DFT results

With SCAN+rVV10, we obtain for Ge2Si3C2 (R3m) (remark: doubtful: it includes the strain energy of another functional's geometry) a formation energy of 0.41 eV/atom.
Calculations on tetragonal PbCd3Se4 (I-42m) with r²SCAN yield a formation energy of -0.66 eV/atom.
With PBEsol, we obtain for cubic LiLuC (F-43m) a formation energy of -0.20 eV/atom.
As measured, AgInTe2 (I-42d) has a formation enthalpy of -123 kJ/mol. With PBEsol+SOC, we obtain for AgInTe2 (P-4m2) (remark: doubtful: it includes the strain energy of another functional's geometry) a formation energy of -0.20 eV/atom.
Calculations on Mo2BGe (P63/mmc) with rev-vdW-DF2 (remark: doubtful: it includes the strain energy of another functional's geometry) yield a formation energy of -0.26 eV/atom.
Calculations on tetragonal BaSr2SnC (P4/mmm) with LAK yield a formation energy of 0.01 eV/atom.
Calculations on orthorhombic Ni2CuAl3 (Cmmm) with r2SCAN+rVV10 yield a formation energy of -0.54 eV/atom.
With LDA, we obtain for Heusler MgNi2In (Fm-3m) (remark: doubtful: it includes the strain energy of another functional's geometry) a formation energy of -0.23 eV/atom.
Calculations on rhombohedral CaHg2Zn2Te5 (R3m) with PBEsol yield a formation energy of -0.44 eV/atom.
With PET-OMat-S (machine-learned potential), we obtain for monoclinic Al2In2NP3 (Cm) a formation energy of -0.33 eV/atom.
Calculations on trigonal SrBeSbH (P3m1) with PBEsol yield a formation energy of -0.65 eV/atom.
With r²SCAN, we obtain for tetragonal MgLaAg2Al (I-4m2) a formation energy of -0.28 eV/atom.
In experiments on Ti3Al (ε), the formation enthalpy is -110 kJ/mol. Calculations on L12 Ti3Al with TM (remark: doubtful: it includes the strain energy of another functional's geometry) yield a formation energy of -0.27 eV/atom.
With HSE06, we obtain for tetragonal CaPt2Ge2 (I4/mmm) a formation energy of -0.81 eV/atom.
Calculations on tetragonal TiCu2Al2 (I4/mmm) with MACE-MPA-0 (machine-learned potential) yield a formation energy of -0.12 eV/atom.
With PBEsol, we obtain for tetragonal Co4Ni6CuAg (I4/mmm) a formation energy of 0.06 eV/atom.
Calculations on trigonal ZrNbCSi (P-3m1) with r2SCAN+D3(BJ)-ATM yield a formation energy of -0.76 eV/atom.
In the lab, MgSO4 (phase not stated) shows a formation enthalpy of -1311 kJ/mol (298 K). Calculations on MgSO4 (I-4) with HSE06 yield a formation energy of -2.10 eV/atom.
With r2SCAN+D4, we obtain for CuC2N2S2 (P-1) (remark: not the ground state; doubtful: it includes the strain energy of another functional's geometry) a formation energy of 0.18 eV/atom.
Calculations on WTaNb2C2 (P3m1) with PET-OMAD-S (machine-learned potential) yield a formation energy of -0.46 eV/atom.
Calculations on Cd5MgSSe5 (R3) with HSE06 yield a formation energy of -0.88 eV/atom.
Calculations on tetragonal CaMg2NP (P4/mmm) with PBEsol yield a formation energy of -0.89 eV/atom.
With PET-OMat-S (machine-learned potential), we obtain for tetragonal Y4TiAl5 (P4/mmm) a formation energy of -0.38 eV/atom.
Calculations on α-Sr2VO4 with PBEsol yield a formation energy of -2.87 eV/atom.